initially bare Si0.5Ge0.5(100), with buckled dimers (p(2×2)), after adsorbing 0.8 HF per nm², reaction HF(g) → HF(surface, split or whole), surface unit cell of 1.23 nm² by RPBE//r2SCAN+rVV10 (remark: r2SCAN+rVV10 missed its lab check on metals; one random arrangement of the alloy) → ΔEr averaged over coverage from 0 to this value -1.95 eV
amorphous In-Ga oxide (In:Ga = 1:1), O atom (neighbours Ga at 1.83 Å (which has 4 O), Ga at 1.92 Å (4 O), In at 2.12 Å (5 O); 3.94 Å from the defect) at an O vacancy (charge +2; the missing O was bonded to 1 In and 2 Ga; nearest metals Ga at 1.7 Å, Ga at 1.8 Å, In at 2.1 Å, Ga at 3.0 Å and Ga at 3.2 Å), 1 eV broadening, energy scale calibrated to ZnO's measured peak by LAK with a full core hole on r2SCAN geometries (remark: not checked against measurements; a learned potential made the glass) → oxygen K-edge photoabsorption cross section at peak 1 of 2 1.17 Mb, X-ray absorption cross-section σ at the 2nd of 2 O K-edge peaks 0.37 Mb
amorphous 2:1:2 indium-gallium-zinc oxide, In atom (bonded to 5 O; 2.64 Å from the defect) at interstitial H (charge +1; as a hydroxyl; nearest metals Zn at 2.5 Å, Zn at 2.5 Å, Zn at 2.5 Å, In at 2.6 Å and In at 2.7 Å) by r2SCAN (remark: such values missed their lab check, which had only other elements; a learned potential made the glass; the structure isn't a minimum in HSE06) → C_Q(¹¹⁵In) 252 MHz, asymmetry parameter η of the electric field gradient tensor 0.23
the reaction 3 RuSi(s) + Ru(acac)2(CO)2(g) → 3 SiO2(s) + 4 Ru(s) + 17/2 C(s) + 7/2 CH4(g), acac: acetylacetonate by r2SCAN+rVV10//rev-vdW-DF2 (remark: this method missed its lab check, putting depositions too far uphill) → reaction energy (electronic) -14.94 eV, reaction free energy at 200 °C with each gas at 1 bar -15.63 eV, reaction free energy at 300 °C with each gas at 1 bar -15.73 eV, reaction free energy at 400 °C with each gas at 1 bar -15.82 eV
OH adsorbed on amorphous SiO2 with 2.1 OSiMe3 and 2.1 OH per nm², coverage 0.69 per nm², intact by r2SCAN+rVV10 (remark: not checked against measurements; distant slab atoms move, so it may depend on the cell's size; one small patch, and a learned potential made the glass; the surface is metastable, as it has a lower form) → adsorbate binding energy Eb (more negative = stronger binding) -0.47 eV
step in which adsorbed AlH(CH3)2Cl and adsorbed RhCl2 react to give adsorbed Al(CH3)2Cl and adsorbed RhHCl2 on Al/Rh-terminated RhAl(110) by r2SCAN+rVV10//rev-vdW-DF2 (remark: this method puts whole depositions too far uphill; a bond is so stretched that an adsorbate may be little more than its pieces) → reaction energy with each species adsorbed separately 0.35 eV
otherwise Cl-covered Si(001)-2×1, reaction GeH3Cl(g) → GeH3* + Cl* (dissociative adsorption) at the two atoms of one dimer (bare Si and bare Si), 2.36 nm² cell by r2SCAN+rVV10 (remark: not checked against measurements) → energy of adsorption of the unreacted species (exothermic taken as negative) -0.89 eV, ΔE_rxn (separated reactants → product) -2.84 eV
hydroxyl-covered α-Al2O3(0001) surface bearing 15.3 bridging OH groups nm⁻², reaction O-AlMe2* + H2O → O-AlMe(OH)* + CH4 (co-reactant's ligand exchange; following O-H* + AlMe3 → O-AlMe2* + CH4; the grafted Al is bonded to one O and one OH of the surface), surface cell area 1.37 nm² by transition-state theory on RPBE//r2SCAN+rVV10 (remark: r2SCAN+rVV10 missed its lab check on barriers) → log10 of the surface reaction rate constant in s⁻¹, starting from the adsorbed state, at 300 °C 5.9, log10 of the surface reaction rate constant in s⁻¹, starting from the adsorbed state, at 400 °C 6.7
Ga2O3 with an amorphous structure, O atom (neighbours Ga at 1.86 Å (which has 4 O), Ga at 1.88 Å (4 O), Ga at 1.92 Å (2 O); 2.72 Å from the defect) at an O vacancy holding one H (charge 0; as H on metal; the missing O was bonded to 2 Ga; nearest metals Ga at 1.2 Å, Ga at 2.2 Å, Ga at 3.2 Å, Ga at 3.5 Å and Ga at 3.5 Å) by LAK on r2SCAN geometries (remark: a learned potential made the glass; this form is never the stable one in HSE06) → s-channel spin population in the atom's projector augmented-wave sphere 0.006 electrons, p component of the local spin magnetization in the PAW sphere 0.026 electrons
amorphous 1:1:4 indium-gallium-zinc oxide, Ga atom (bonded to 4 O; 3.85 Å from the defect) at an O vacancy holding one H (charge +1; as H on metal; the missing O was bonded to 1 In and 3 Zn; nearest metals Zn at 1.7 Å, Zn at 1.9 Å, In at 2.2 Å, Zn at 2.5 Å and Ga at 3.6 Å) by HSE06 on r2SCAN geometries (remark: such values missed their lab check; a learned potential made the glass) → quadrupole interaction constant C_Q of the ⁷¹Ga nucleus -17.7 MHz
amorphous HfF4 model, reaction HfCl* + F* + HCl(g) → HfCl2* + HF(g) at a top Hf atom (originally bonded to 6 F), surface unit cell of 1.39 nm² by ωB97M-V//r2SCAN+rVV10 (remark: not checked against measurements; one site of one small amorphous model) → energy of reaction for ligand uptake 0.23 eV
pristine Mo(110), reaction [C5H13O2Si]* + Mo(NtBu)2(NMe2)2 → NMe2* + [C5H13O2Si]Mo(NtBu)2(NMe2)* (Mo(NtBu)2(NMe2)2 = bis(tert-butylimido)bis(dimethylamido)molybdenum) at a full inhibitor layer of trimethoxy(propyl)silane (bound by Si(nPr)(OMe)3 → SiC5H13O2* + CH2O* + ½ H2; 2.0 per nm²), supercell area 1.54 nm², p_gas = 10 Pa by transition-state theory on r2SCAN+rVV10 (remark: not checked against measurements; from a constrained structure, not a true saddle; with estimated vibrations) → log10(ν / s⁻¹) of the reaction out of the adsorbed state at 250 °C 9.5, log10 of the forward rate constant from the adsorbed state (s⁻¹) at 250 °C -19.0
reaction NiI* → Ni* + I* on Ni-terminated δ-Ni2Si(100) (axes b < a < c) by RPBE//rev-vdW-DF2 (remark: this method puts whole depositions too far uphill) → reaction energy with each species adsorbed separately 0.17 eV
gas-phase dissociative ionization e⁻ + SiMe3(dmp) → SiMe2(dmp) + CH3⁺ + 2 e⁻, dmp: 3-dimethylaminopropyl by ωB97M-V//ωB97X-D3(BJ) (remark: not checked against measurements) → thermochemical onset at 0 K 13.72 eV
adsorbed HCN on the silicon-terminated (210) surface of HfSi (indexed with b < c < a) by optB88-vdW//rev-vdW-DF2 (remark: the same calculation in rev-vdW-DF2 missed its lab check) → adsorption energy ΔE_ads (exothermic negative) -1.68 eV, formation energy (gas-phase references: CH4, NH3, H2) 1.41 eV
an O vacancy near the interface of amorphous Al2O3 on amorphous InGaZnO4, 5.1 Å into the amorphous Al2O3 from interface 2, total charge 0, reaction: the O vacancy + H2 → 2 H on its cations by r2SCAN+rVV10 + transition-state theory with a kT/h prefactor (remark: one path at one site in one model; not checked against measurements) → log10 kf (kf in s⁻¹, ZPE-corrected) at 125 °C 6.5, log10 kf (kf in s⁻¹, ZPE-corrected) at 400 °C 9.4, base-10 logarithm of the reverse rate constant (s⁻¹) including zero-point energy at 125 °C -6.8, base-10 logarithm of the reverse rate constant (s⁻¹) including zero-point energy at 400 °C 1.5
H-terminated 4H-SiC(0001) (one H per surface Si atom), etch step (*C)3SiH + HF(g) → (*C)2SiHF + *CH (HF breaking the Si-C back bond), 0.98 nm² supercell by transition-state theory on HSE06-D3(BJ)//r2SCAN+rVV10 with a ωB97M-V cluster correction (remark: r2SCAN+rVV10 missed its lab check on barriers; on the hexagonally stacked one of this polytype's two terraces) → log₁₀[r(1 Torr, 25 °C)/s⁻¹] for reaction from the gas phase (r per free site) -35.6, log₁₀[r(1 Torr, 250 °C)/s⁻¹] for reaction from the gas phase (r per free site) -19.1, log₁₀[r(1 Torr, 600 °C)/s⁻¹] for reaction from the gas phase (r per free site) -10.3, log10 k (k in s⁻¹, reaction from the adsorbed state, 25 °C) -29.6
amorphous 2:1:1 indium-gallium-zinc oxide, In atom (with a share of the trapped electrons; neighbours O at 2.14, 2.16 and 2.22 Å; nearest metal In at 2.72 Å; 3.39 Å from the defect) at interstitial H (charge -1; as a hydroxyl; nearest metals Zn at 2.5 Å, Zn at 2.6 Å, Ga at 2.7 Å, In at 2.8 Å and Ga at 3.0 Å) by LAK on r2SCAN geometries (remark: such values missed their lab check, which had only other elements; a learned potential made the glass; the structure isn't a minimum in HSE06; metals trap two of the electrons, and in HSE06 such forms are almost never as stable as charge +1; includes a lasting rearrangement of the glass) → C_Q(¹¹⁵In) -325 MHz, asymmetry parameter η of the electric field gradient tensor 0.53
In-doped SrTiO3 perovskite with 1 In on Ti sites and 1 interstitial hydrogen per 8 f.u., stress-free P1 cell, most stable ordering found, pseudocubic frame with a ≤ b ≤ c by PBEsol (remark: not checked against measurements; omits the quantum motion that keeps real SrTiO3 non-polar; includes local shifts around the defects) → polar displacement parallel to a averaged over titanium sites 0.044 Å, average Ti polar off-centering along b 0.005 Å, mean Ti polar displacement along the c axis 0.116 Å
aqueous-phase hydrolysis of the Si-N linkage by water in the Si(NH2)3-NHBH2 cluster representing SiBN, pure water, 3 explicit water molecules added, via the associative pathway by ωB97M-V/C-PCM//B3LYP-D4 (remark: this method missed its lab check) → Gibbs free energy of the product complex relative to the separated reactants at 25 °C -49.6 kJ mol⁻¹
InGaZnO4 in P2/m, N on O's site next to N on O's site, Ga and Zn ordered in rows, charge +1, Ci but nearly C2h symmetry, local vibrational mode: the 2nd highest of 3 found about its light atoms by RPBE at r2SCAN's lattice (remark: its lab check passed, but had no case like this; the defect has a further local mode, which wasn't calculated) → harm. freq. 756 cm⁻¹
the gas-phase reaction Mg(OtBu)2 + NH3 → Mg(NH2)(OtBu) + tBuOH by transition-state theory on ωB97M(2)//PBE0-D3(BJ) (remark: not checked against measurements; the saddle lies below the separated products; the reactants first form a complex; the barrier from the reactants' complex may be much higher) → log10(k_obs/s⁻¹) under pseudo-first-order conditions, 100 Pa co-reactant, 200 °C 1.8, log10(k_obs/s⁻¹) under pseudo-first-order conditions, 100 Pa co-reactant, 300 °C 3.0, log10(k_obs/s⁻¹) under pseudo-first-order conditions, 100 Pa co-reactant, 400 °C 3.9
SiO2/4H-SiC structure (polar faces) after nitridation, mean line of the regular C atoms inside the 4H-SiC in a stack by HSE06 ΔSCF (remark: one small model of the interface) → binding-energy separation between the C 1s core level and the 4H-SiC VBM (calibrated with one measured line) 281.51 eV
gas-phase dissociative electron attachment e⁻ + MoCl5(NHMe2) → MoCl4(NHMe2)⁻ + Cl by ωB97M-V//ωB97X-D3(BJ) (remark: not checked against measurements; far from the other functionals) → thermochemical onset at 0 K -1.25 eV
WC in P-6m2, WC-type, (0001)[1-100] shear, other stress components relaxed by r2SCAN (remark: this method missed its lab check) → theoretical shear strength at the first true-stress peak 36.5 GPa, τ_ideal/G 0.115
gas-phase dissociative electron attachment e⁻ + AlH(NMe2) → AlH + NMe2⁻ by ωB97M-V//ωB97X-D3(BJ) (remark: not checked against measurements) → thermochemical onset at 0 K 1.84 eV
hydroxylated (-111) face of monoclinic-phase HfO2 bearing 2.3 terminal and 2.3 bridging OH groups per square nanometer, surface Hf atom (bonded to 6 O, and to N of the adsorbate; 1.7 Å below the adsorbate-free surface's top heavy atom) beside the adsorbed product of the step O-H* + O-Hf(NEtMe)3* → (O)2Hf(NEtMe)2* + HNEtMe (earlier: Hf(NEtMe)4 binds at O-H and loses NEtMe as HNEtMe), adsorbed at an areal density of 0.76/nm² by PBEsol ΔSCF on r2SCAN+rVV10 geometries (remark: its lab check passed, but had no case like this; its calibration, in a metal, may not carry over; the product may have lower forms; less sure for a transition metal in a compound) → hafnium 4f7/2 ionisation energy referred to the adsorbate-free surface's vacuum level after calibration against a single measured line 20.96 eV
Al7ScN8 in Cm, chlorine replacing nitrogen, chemically ordered alloy, 2a site, 4 Al neighbors, mean bond length 1.94 Å, elemental reservoirs by r2SCAN with HSE06 band edges (remark: not converged with the cell's size; not checked against measurements) → E_form (EF at midgap) 2.05 eV, favoured charge state with the Fermi energy at the middle of the band gap 2 e
RuSi in Pm-3m, Si on Ru's site paired with one Ru vacancy by r2SCAN + transition-state theory with r2SCAN vibrations (remark: this method missed its lab check on diffusion in compounds; may depend on the cell's size) → log₁₀ of the defect's own diffusivity (cm²/s, not multiplied by defect concentration) at 300 °C -24.4
thermal ALD of NiAl on Al/Ni-terminated NiAl(110) from Ni(Me-amd)2, then Al(CH3CH(CH2)CH3)3, doses: 10 Pa for 2 s then 100 Pa for 10 s, with 5 s purges, Me-amd: N,N'-dimethylacetamidinate by a mean-field microkinetic model on RPBE//rev-vdW-DF2 (worse than guessing on published processes) (remark: this model missed its lab check; growth from the precursor alone may be false; the precursor already loosens a ligand as it lands; the model has no sink for the precursor's carbon, so any that stays limits growth; unlimited, CVD-like growth from an endless supply of gas, off the film's composition, with solid C favoured) → net growth per cycle of aluminum at a deposition temperature of 300 °C 0.00 atoms/nm², net growth per cycle of nickel at a deposition temperature of 300 °C 7.1 atoms/nm²
aqueous half-reaction [Cu(C7H3NO4)(H2O)2] + e⁻ ⇌ [Cu(C7H3NO4)(H2O)]⁻ + H2O, ligand, in any protonation state: dipicolinate by LC-ωPBE-D3(BJ)/SMD//B3LYP-D4 with no outer waters and a literature proton hydration energy (remark: the same calculation in ωB97M-V/SMD missed its lab check; the method's mean absolute error on like measurements is 0.44 V) → standard reduction potential E° versus the standard hydrogen electrode -0.01 V
H interstitial near the amorphous Al2O3/amorphous InGa3Zn2O8 interface, site in a-InGa3Zn2O8 at 0.6 Å from interface no. 1, bound to 1 O in the +1 state and to 1 Zn in the -1 state by HSE06 (remark: one site in one model; a metastable level; this method missed its lab check) → (0/-1) charge transition level above the a-InGa3Zn2O8 VBM 1.62 eV, separation between the amorphous InGa3Zn2O8 conduction-band edge and the 0/-1 trap level, EC − Et 1.24 eV, (0/-1) charge transition level above the a-Al2O3 VBM 1.36 eV, separation between the amorphous Al2O3 conduction-band edge and the 0/-1 trap level, EC − Et 4.07 eV